Simulation summary

LDA on r2SCAN+rVV10 geometries predicts that a vacuum-separated HfO₂ (011) slab containing 8 cation planes and constructed from the non-centrosymmetric orthorhombic structure (space group Pca2_1) (polar along c, each face carrying 3 NH in place of 3 O per 37 Å²) (remark: not checked against measurements; includes the effect of the field from its faces' net charge; rough, as the bare film leaves this phase) has a reaction energy ΔE per replacement of O with NH on the pristine film, consuming NH₃ and releasing H₂O (negative if favourable) of 1.181 eV.
r2SCAN+rVV10 predicts that a vacuum-separated ZrO₂ (111) slab containing 5 cation planes and constructed from the non-centrosymmetric orthorhombic structure (space group Pca2_1) (polar axis ∥ c, biaxial strain ε = -3%, 1 × (OH⁻ on the +P face, H⁺ on the −P face) added per 43 Å² surface cell) (remark: not checked against measurements; rough, as the bare film leaves this phase) has an energy of reaction of the pristine film with H₂O, per charge pair formed on its faces (negative if exothermic) of -1.225 eV.
LDA on r2SCAN+rVV10 geometries predicts that a free-standing (011) film of 8 cation layers cut from polar orthorhombic (Pca21) Hf0.5Zr0.5O2 (polar axis c, Hf and Zr in alternate planes, with 2 H2O taken up on each face per 37 Å² cell) (remark: the same calculation in r2SCAN+rVV10 missed its lab check; includes the effect of the field from its faces' net charge; it may have no barrier to the lower form; rough, as the bare film leaves this phase; only metastable) has a ΔE per adsorbed H₂O with respect to the clean film (negative when adsorption is favored) of -1.516 eV.